At the LAK + Boltzmann transport with a constant mean free path level, tetragonal CdTi$_{2}$ [I4/mmm] (DFT-r2SCAN optimised crystal structure) (remark: not checked against measurements) shows a [ρ(B) − ρ(0)]/ρ(0) (orbital, B ⊥ J, mean of three axes, Bλ = 100 T nm) of 1.6 %, a [ρ(B) − ρ(0)]/ρ(0) (orbital, B ⊥ J, mean of three axes, Bλ = 1000 T nm) of 54 %, a relative resistivity change from orbital motion in a longitudinal magnetic field, averaged over three axes at Bℓ = 100 T nm of 0.65 % and a relative resistivity change from orbital motion in a longitudinal magnetic field, averaged over three axes at Bℓ = 1000 T nm of 19 %. According to r2SCAN + SOC + Boltzmann transport with a constant mean free path, metallic rhodium (DFT-r2SCAN optimised crystal structure) (remark: not checked against measurements) has a [ρ(B) − ρ(0)]/ρ(0) (orbital, B ⊥ J, mean of three axes, Bλ = 100 T nm) of 0.52 %, a [ρ(B) − ρ(0)]/ρ(0) (orbital, B ⊥ J, mean of three axes, Bλ = 1000 T nm) of 19 %, a relative resistivity change from orbital motion in a longitudinal magnetic field, averaged over three axes at Bℓ = 100 T nm of 0.26 % and a relative resistivity change from orbital motion in a longitudinal magnetic field, averaged over three axes at Bℓ = 1000 T nm of 8.3 %. According to PBEsol + Boltzmann transport with a constant mean free path, hexagonal CuBaSb [P6$_{3}$/mmc] (DFT-r2SCAN optimised crystal structure) (remark: not checked against measurements; without dispersion, so weakly bound layers or chains may lie too far apart; it has a gap, or nearly one, in some functional, so may be no metal) has a [ρ(B) − ρ(0)]/ρ(0) (orbital, B ⊥ J, mean of three axes, Bλ = 100 T nm) of 1.9 %, a [ρ(B) − ρ(0)]/ρ(0) (orbital, B ⊥ J, mean of three axes, Bλ = 1000 T nm) of 130 %, a relative resistivity change from orbital motion in a longitudinal magnetic field, averaged over three axes at Bℓ = 100 T nm of 0.075 % and a relative resistivity change from orbital motion in a longitudinal magnetic field, averaged over three axes at Bℓ = 1000 T nm of 1.8 %. According to r2SCAN + SOC + Boltzmann transport with a constant mean free path, tetragonal Al$_{2}$Zr$_{3}$ [P4$_{2}$/mnm] (DFT-r2SCAN optimised crystal structure) (remark: not checked against measurements) has a [ρ(B) − ρ(0)]/ρ(0) (orbital, B ⊥ J, mean of three axes, Bλ = 100 T nm) of 4.4 %, a [ρ(B) − ρ(0)]/ρ(0) (orbital, B ⊥ J, mean of three axes, Bλ = 1000 T nm) of 80 %, a relative resistivity change from orbital motion in a longitudinal magnetic field, averaged over three axes at Bℓ = 100 T nm of 1.7 % and a relative resistivity change from orbital motion in a longitudinal magnetic field, averaged over three axes at Bℓ = 1000 T nm of 20 %. According to r2SCAN + Boltzmann transport with a constant mean free path, orthorhombic copper disulphide [Pnnm] (r2SCAN-relaxed structure, c < a < b) (remark: not checked against measurements) has a [ρ(B) − ρ(0)]/ρ(0) (orbital, B ⊥ J, mean of three axes, Bλ = 100 T nm) of 0.33 %, a [ρ(B) − ρ(0)]/ρ(0) (orbital, B ⊥ J, mean of three axes, Bλ = 1000 T nm) of 12 %, a relative resistivity change from orbital motion in a longitudinal magnetic field, averaged over three axes at Bℓ = 100 T nm of 0.19 % and a relative resistivity change from orbital motion in a longitudinal magnetic field, averaged over three axes at Bℓ = 1000 T nm of 6.6 %. At the LAK + Boltzmann transport with a constant mean free path level, cubic AlTiCu$_{2}$ [Fm$\bar{3}$m] (DFT-r2SCAN optimised crystal structure) (remark: not checked against measurements) shows a [ρ(B) − ρ(0)]/ρ(0) (orbital, B ⊥ J, mean of three axes, Bλ = 100 T nm) of 0.16 %, a [ρ(B) − ρ(0)]/ρ(0) (orbital, B ⊥ J, mean of three axes, Bλ = 1000 T nm) of 9.3 %, a relative resistivity change from orbital motion in a longitudinal magnetic field, averaged over three axes at Bℓ = 100 T nm of 0.24 % and a relative resistivity change from orbital motion in a longitudinal magnetic field, averaged over three axes at Bℓ = 1000 T nm of 13 %. According to HSE06 + Boltzmann transport with a constant mean free path, tetragonal InRh$_{2}$La$_{2}$ [P4/mbm] (DFT-r2SCAN optimised crystal structure) (remark: not checked against measurements) has a [ρ(B) − ρ(0)]/ρ(0) (orbital, B ⊥ J, mean of three axes, Bλ = 100 T nm) of 2.9 %, a [ρ(B) − ρ(0)]/ρ(0) (orbital, B ⊥ J, mean of three axes, Bλ = 1000 T nm) of 74 %, a relative resistivity change from orbital motion in a longitudinal magnetic field, averaged over three axes at Bℓ = 100 T nm of 1.1 % and a relative resistivity change from orbital motion in a longitudinal magnetic field, averaged over three axes at Bℓ = 1000 T nm of 20 %. According to HSE06 + Boltzmann transport with a constant mean free path, D022 Pd$_{3}$Nb (DFT-r2SCAN optimised crystal structure) (remark: not checked against measurements) has a [ρ(B) − ρ(0)]/ρ(0) (orbital, B ⊥ J, mean of three axes, Bλ = 100 T nm) of 0.31 %, a [ρ(B) − ρ(0)]/ρ(0) (orbital, B ⊥ J, mean of three axes, Bλ = 1000 T nm) of 18 %, a relative resistivity change from orbital motion in a longitudinal magnetic field, averaged over three axes at Bℓ = 100 T nm of 0.19 % and a relative resistivity change from orbital motion in a longitudinal magnetic field, averaged over three axes at Bℓ = 1000 T nm of 12 %. According to HSE06 + Boltzmann transport with a constant mean free path, Re3P4 [C2/m] (r2SCAN structure, axes b < c < a) (remark: not checked against measurements) has a [ρ(B) − ρ(0)]/ρ(0) (orbital, B ⊥ J, mean of three axes, Bλ = 100 T nm) of 0.66 %, a [ρ(B) − ρ(0)]/ρ(0) (orbital, B ⊥ J, mean of three axes, Bλ = 1000 T nm) of 24 %, a relative resistivity change from orbital motion in a longitudinal magnetic field, averaged over three axes at Bℓ = 100 T nm of 0.46 % and a relative resistivity change from orbital motion in a longitudinal magnetic field, averaged over three axes at Bℓ = 1000 T nm of 18 %. At the HSE06 + Boltzmann transport with a constant mean free path level, tetragonal Rh$_{2}$BaGe$_{2}$ [I4/mmm] (DFT-r2SCAN optimised crystal structure) (remark: not checked against measurements) shows a [ρ(B) − ρ(0)]/ρ(0) (orbital, B ⊥ J, mean of three axes, Bλ = 100 T nm) of 0.53 %, a [ρ(B) − ρ(0)]/ρ(0) (orbital, B ⊥ J, mean of three axes, Bλ = 1000 T nm) of 16 %, a relative resistivity change from orbital motion in a longitudinal magnetic field, averaged over three axes at Bℓ = 100 T nm of 0.15 % and a relative resistivity change from orbital motion in a longitudinal magnetic field, averaged over three axes at Bℓ = 1000 T nm of 4.7 %. At the r2SCAN + SOC + Boltzmann transport with a constant mean free path level, cubic perovskite NbSrO$_{3}$ (DFT-r2SCAN optimised crystal structure) (remark: not checked against measurements) shows a [ρ(B) − ρ(0)]/ρ(0) (orbital, B ⊥ J, mean of three axes, Bλ = 100 T nm) of 0.31 %, a [ρ(B) − ρ(0)]/ρ(0) (orbital, B ⊥ J, mean of three axes, Bλ = 1000 T nm) of 12 %, a relative resistivity change from orbital motion in a longitudinal magnetic field, averaged over three axes at Bℓ = 100 T nm of 0.074 % and a relative resistivity change from orbital motion in a longitudinal magnetic field, averaged over three axes at Bℓ = 1000 T nm of 1.6 %. According to PBEsol + Boltzmann transport with a constant mean free path, hexagonal AuLaGe [P6$_{3}$mc] (DFT-r2SCAN optimised crystal structure) (remark: not checked against measurements) has a [ρ(B) − ρ(0)]/ρ(0) (orbital, B ⊥ J, mean of three axes, Bλ = 100 T nm) of 1.3 %, a [ρ(B) − ρ(0)]/ρ(0) (orbital, B ⊥ J, mean of three axes, Bλ = 1000 T nm) of 75 %, a relative resistivity change from orbital motion in a longitudinal magnetic field, averaged over three axes at Bℓ = 100 T nm of 0.058 % and a relative resistivity change from orbital motion in a longitudinal magnetic field, averaged over three axes at Bℓ = 1000 T nm of 1.4 %. At the r2SCAN + Boltzmann transport with a constant mean free path level, monoclinic BaSb$_{3}$ [C2/m] (r²SCAN geometry, cell setting with c < b < a) (remark: not checked against measurements; without dispersion, so weakly bound layers or chains may lie too far apart) shows a [ρ(B) − ρ(0)]/ρ(0) (orbital, B ⊥ J, mean of three axes, Bλ = 100 T nm) of 2.9 %, a [ρ(B) − ρ(0)]/ρ(0) (orbital, B ⊥ J, mean of three axes, Bλ = 1000 T nm) of 100 %, a relative resistivity change from orbital motion in a longitudinal magnetic field, averaged over three axes at Bℓ = 100 T nm of 1.1 % and a relative resistivity change from orbital motion in a longitudinal magnetic field, averaged over three axes at Bℓ = 1000 T nm of 14 %. At the r2SCAN + Boltzmann transport with a constant mean free path level, hexagonal Lu$_{5}$Si$_{3}$C [P6$_{3}$/mcm] (DFT-r2SCAN optimised crystal structure) (remark: not checked against measurements) shows a [ρ(B) − ρ(0)]/ρ(0) (orbital, B ⊥ J, mean of three axes, Bλ = 100 T nm) of 2.2 %, a [ρ(B) − ρ(0)]/ρ(0) (orbital, B ⊥ J, mean of three axes, Bλ = 1000 T nm) of 44 %, a relative resistivity change from orbital motion in a longitudinal magnetic field, averaged over three axes at Bℓ = 100 T nm of 1.1 % and a relative resistivity change from orbital motion in a longitudinal magnetic field, averaged over three axes at Bℓ = 1000 T nm of 17 %. According to r2SCAN + Boltzmann transport with a constant mean free path, ZrNiAl [P-62m] (r2SCAN structure) (remark: not checked against measurements) has a [ρ(B) − ρ(0)]/ρ(0) (orbital, B ⊥ J, mean of three axes, Bλ = 100 T nm) of 0.84 %, a [ρ(B) − ρ(0)]/ρ(0) (orbital, B ⊥ J, mean of three axes, Bλ = 1000 T nm) of 27 %, a relative resistivity change from orbital motion in a longitudinal magnetic field, averaged over three axes at Bℓ = 100 T nm of 0.34 % and a relative resistivity change from orbital motion in a longitudinal magnetic field, averaged over three axes at Bℓ = 1000 T nm of 14 %. According to PBEsol + Boltzmann transport with a constant mean free path, Y5Si3 [P63/mcm] (r2SCAN structure) (remark: not checked against measurements) has a [ρ(B) − ρ(0)]/ρ(0) (orbital, B ⊥ J, mean of three axes, Bλ = 100 T nm) of 2.4 %, a [ρ(B) − ρ(0)]/ρ(0) (orbital, B ⊥ J, mean of three axes, Bλ = 1000 T nm) of 40 %, a relative resistivity change from orbital motion in a longitudinal magnetic field, averaged over three axes at Bℓ = 100 T nm of 0.97 % and a relative resistivity change from orbital motion in a longitudinal magnetic field, averaged over three axes at Bℓ = 1000 T nm of 12 %. According to HSE06 + Boltzmann transport with a constant mean free path, orthorhombic Ni$_{4}$Sc$_{3}$Si$_{4}$ [Immm] (r²SCAN geometry, a < b < c setting) (remark: not checked against measurements) has a [ρ(B) − ρ(0)]/ρ(0) (orbital, B ⊥ J, mean of three axes, Bλ = 100 T nm) of 2.6 %, a [ρ(B) − ρ(0)]/ρ(0) (orbital, B ⊥ J, mean of three axes, Bλ = 1000 T nm) of 58 %, a relative resistivity change from orbital motion in a longitudinal magnetic field, averaged over three axes at Bℓ = 100 T nm of 1.4 % and a relative resistivity change from orbital motion in a longitudinal magnetic field, averaged over three axes at Bℓ = 1000 T nm of 24 %. At the HSE06 + Boltzmann transport with a constant mean free path level, hexagonal MoHfP [P$\bar{6}$2m] (DFT-r2SCAN optimised crystal structure) (remark: not checked against measurements) shows a [ρ(B) − ρ(0)]/ρ(0) (orbital, B ⊥ J, mean of three axes, Bλ = 100 T nm) of 2.7 %, a [ρ(B) − ρ(0)]/ρ(0) (orbital, B ⊥ J, mean of three axes, Bλ = 1000 T nm) of 71 %, a relative resistivity change from orbital motion in a longitudinal magnetic field, averaged over three axes at Bℓ = 100 T nm of 1.8 % and a relative resistivity change from orbital motion in a longitudinal magnetic field, averaged over three axes at Bℓ = 1000 T nm of 37 %. According to r2SCAN + Boltzmann transport with a constant mean free path, tetragonal Sn$_{2}$Ni$_{4}$Ca [I4/mcm] (DFT-r2SCAN optimised crystal structure) (remark: not checked against measurements) has a [ρ(B) − ρ(0)]/ρ(0) (orbital, B ⊥ J, mean of three axes, Bλ = 100 T nm) of 3.5 %, a [ρ(B) − ρ(0)]/ρ(0) (orbital, B ⊥ J, mean of three axes, Bλ = 1000 T nm) of 57 %, a relative resistivity change from orbital motion in a longitudinal magnetic field, averaged over three axes at Bℓ = 100 T nm of 1.6 % and a relative resistivity change from orbital motion in a longitudinal magnetic field, averaged over three axes at Bℓ = 1000 T nm of 26 %. According to r2SCAN + SOC + Boltzmann transport with a constant mean free path, orthorhombic CoLuGe$_{2}$ [Cmcm] (r2SCAN-optimized geometry with lattice parameters a < c < b) (remark: not checked against measurements) has a [ρ(B) − ρ(0)]/ρ(0) (orbital, B ⊥ J, mean of three axes, Bλ = 100 T nm) of 1.3 %, a [ρ(B) − ρ(0)]/ρ(0) (orbital, B ⊥ J, mean of three axes, Bλ = 1000 T nm) of 38 %, a relative resistivity change from orbital motion in a longitudinal magnetic field, averaged over three axes at Bℓ = 100 T nm of 0.62 % and a relative resistivity change from orbital motion in a longitudinal magnetic field, averaged over three axes at Bℓ = 1000 T nm of 16 %. According to r2SCAN + SOC + Boltzmann transport with a constant mean free path, tetragonal Nb$_{5}$Ge$_{3}$ [I4/mcm] (DFT-r2SCAN optimised crystal structure) (remark: not checked against measurements) has a [ρ(B) − ρ(0)]/ρ(0) (orbital, B ⊥ J, mean of three axes, Bλ = 100 T nm) of 3.6 %, a [ρ(B) − ρ(0)]/ρ(0) (orbital, B ⊥ J, mean of three axes, Bλ = 1000 T nm) of 66 %, a relative resistivity change from orbital motion in a longitudinal magnetic field, averaged over three axes at Bℓ = 100 T nm of 1.2 % and a relative resistivity change from orbital motion in a longitudinal magnetic field, averaged over three axes at Bℓ = 1000 T nm of 22 %. At the LAK + Boltzmann transport with a constant mean free path level, hexagonal PdTiGe [P$\bar{6}$2m] (DFT-r2SCAN optimised crystal structure) (remark: not checked against measurements) shows a [ρ(B) − ρ(0)]/ρ(0) (orbital, B ⊥ J, mean of three axes, Bλ = 100 T nm) of 2.0 %, a [ρ(B) − ρ(0)]/ρ(0) (orbital, B ⊥ J, mean of three axes, Bλ = 1000 T nm) of 79 %, a relative resistivity change from orbital motion in a longitudinal magnetic field, averaged over three axes at Bℓ = 100 T nm of 0.66 % and a relative resistivity change from orbital motion in a longitudinal magnetic field, averaged over three axes at Bℓ = 1000 T nm of 12 %. At the r2SCAN + Boltzmann transport with a constant mean free path level, monoclinic Ga$_{2}$Ni$_{4}$La$_{3}$ [C2/m] (crystal structure from r²SCAN, cell edges b, c, a in order of increasing length) (remark: not checked against measurements) shows a [ρ(B) − ρ(0)]/ρ(0) (orbital, B ⊥ J, mean of three axes, Bλ = 100 T nm) of 3.0 %, a [ρ(B) − ρ(0)]/ρ(0) (orbital, B ⊥ J, mean of three axes, Bλ = 1000 T nm) of 71 %, a relative resistivity change from orbital motion in a longitudinal magnetic field, averaged over three axes at Bℓ = 100 T nm of 1.6 % and a relative resistivity change from orbital motion in a longitudinal magnetic field, averaged over three axes at Bℓ = 1000 T nm of 30 %. According to r2SCAN + SOC + Boltzmann transport with a constant mean free path, monoclinic Bi$_{2}$Rh (r²SCAN geometry, b < a < c setting) (remark: not checked against measurements; its Fermi surface is small, so slight doping could change this greatly) has a [ρ(B) − ρ(0)]/ρ(0) (orbital, B ⊥ J, mean of three axes, Bλ = 100 T nm) of 5.1 %, a [ρ(B) − ρ(0)]/ρ(0) (orbital, B ⊥ J, mean of three axes, Bλ = 1000 T nm) of 190 %, a relative resistivity change from orbital motion in a longitudinal magnetic field, averaged over three axes at Bℓ = 100 T nm of 1.3 % and a relative resistivity change from orbital motion in a longitudinal magnetic field, averaged over three axes at Bℓ = 1000 T nm of 17 %. According to r2SCAN + Boltzmann transport with a constant mean free path, YMgAl [P-62m] (r2SCAN structure) (remark: not checked against measurements) has a [ρ(B) − ρ(0)]/ρ(0) (orbital, B ⊥ J, mean of three axes, Bλ = 100 T nm) of 2.2 %, a [ρ(B) − ρ(0)]/ρ(0) (orbital, B ⊥ J, mean of three axes, Bλ = 1000 T nm) of 100 %, a relative resistivity change from orbital motion in a longitudinal magnetic field, averaged over three axes at Bℓ = 100 T nm of 0.53 % and a relative resistivity change from orbital motion in a longitudinal magnetic field, averaged over three axes at Bℓ = 1000 T nm of 11 %. At the PBEsol + Boltzmann transport with a constant mean free path level, TaCr2 [P63/mmc] (r2SCAN structure) (remark: not checked against measurements) shows a [ρ(B) − ρ(0)]/ρ(0) (orbital, B ⊥ J, mean of three axes, Bλ = 100 T nm) of 1.2 %, a [ρ(B) − ρ(0)]/ρ(0) (orbital, B ⊥ J, mean of three axes, Bλ = 1000 T nm) of 30 %, a relative resistivity change from orbital motion in a longitudinal magnetic field, averaged over three axes at Bℓ = 100 T nm of 0.41 % and a relative resistivity change from orbital motion in a longitudinal magnetic field, averaged over three axes at Bℓ = 1000 T nm of 7.7 %. At the LAK + Boltzmann transport with a constant mean free path level, BaPt [P63/mmc] (r2SCAN structure) (remark: not checked against measurements) shows a [ρ(B) − ρ(0)]/ρ(0) (orbital, B ⊥ J, mean of three axes, Bλ = 100 T nm) of 3.3 %, a [ρ(B) − ρ(0)]/ρ(0) (orbital, B ⊥ J, mean of three axes, Bλ = 1000 T nm) of 82 %, a relative resistivity change from orbital motion in a longitudinal magnetic field, averaged over three axes at Bℓ = 100 T nm of 1.4 % and a relative resistivity change from orbital motion in a longitudinal magnetic field, averaged over three axes at Bℓ = 1000 T nm of 24 %. According to r2SCAN + SOC + Boltzmann transport with a constant mean free path, hexagonal RuHfGe [P$\bar{6}$2m] (DFT-r2SCAN optimised crystal structure) (remark: not checked against measurements) has a [ρ(B) − ρ(0)]/ρ(0) (orbital, B ⊥ J, mean of three axes, Bλ = 100 T nm) of 1.1 %, a [ρ(B) − ρ(0)]/ρ(0) (orbital, B ⊥ J, mean of three axes, Bλ = 1000 T nm) of 50 %, a relative resistivity change from orbital motion in a longitudinal magnetic field, averaged over three axes at Bℓ = 100 T nm of 0.41 % and a relative resistivity change from orbital motion in a longitudinal magnetic field, averaged over three axes at Bℓ = 1000 T nm of 11 %. According to r2SCAN + Boltzmann transport with a constant mean free path, Heusler Cu2ZrAl [Fm-3m] (r2SCAN structure) (remark: not checked against measurements) has a [ρ(B) − ρ(0)]/ρ(0) (orbital, B ⊥ J, mean of three axes, Bλ = 100 T nm) of 0.19 %, a [ρ(B) − ρ(0)]/ρ(0) (orbital, B ⊥ J, mean of three axes, Bλ = 1000 T nm) of 11 %, a relative resistivity change from orbital motion in a longitudinal magnetic field, averaged over three axes at Bℓ = 100 T nm of 0.27 % and a relative resistivity change from orbital motion in a longitudinal magnetic field, averaged over three axes at Bℓ = 1000 T nm of 14 %. At the r2SCAN + Boltzmann transport with a constant mean free path level, alpha-tungsten diphosphide (crystal structure from r²SCAN, cell edges b, c, a in order of increasing length) (remark: not checked against measurements) shows a [ρ(B) − ρ(0)]/ρ(0) (orbital, B ⊥ J, mean of three axes, Bλ = 100 T nm) of 1.0 %, a [ρ(B) − ρ(0)]/ρ(0) (orbital, B ⊥ J, mean of three axes, Bλ = 1000 T nm) of 48 %, a relative resistivity change from orbital motion in a longitudinal magnetic field, averaged over three axes at Bℓ = 100 T nm of 0.45 % and a relative resistivity change from orbital motion in a longitudinal magnetic field, averaged over three axes at Bℓ = 1000 T nm of 14 %. According to HSE06 + Boltzmann transport with a constant mean free path, orthorhombic AlPd$_{2}$Sr$_{2}$ [Fdd2] (r2SCAN-relaxed structure, c < a < b) (remark: not checked against measurements) has a [ρ(B) − ρ(0)]/ρ(0) (orbital, B ⊥ J, mean of three axes, Bλ = 100 T nm) of 3.0 %, a [ρ(B) − ρ(0)]/ρ(0) (orbital, B ⊥ J, mean of three axes, Bλ = 1000 T nm) of 71 %, a relative resistivity change from orbital motion in a longitudinal magnetic field, averaged over three axes at Bℓ = 100 T nm of 0.98 % and a relative resistivity change from orbital motion in a longitudinal magnetic field, averaged over three axes at Bℓ = 1000 T nm of 14 %. At the r2SCAN + Boltzmann transport with a constant mean free path level, beta-NiZrH [Cmcm] (r2SCAN-optimized geometry with lattice parameters a < c < b) (remark: not checked against measurements) shows a [ρ(B) − ρ(0)]/ρ(0) (orbital, B ⊥ J, mean of three axes, Bλ = 100 T nm) of 1.3 %, a [ρ(B) − ρ(0)]/ρ(0) (orbital, B ⊥ J, mean of three axes, Bλ = 1000 T nm) of 31 %, a relative resistivity change from orbital motion in a longitudinal magnetic field, averaged over three axes at Bℓ = 100 T nm of 0.82 % and a relative resistivity change from orbital motion in a longitudinal magnetic field, averaged over three axes at Bℓ = 1000 T nm of 16 %.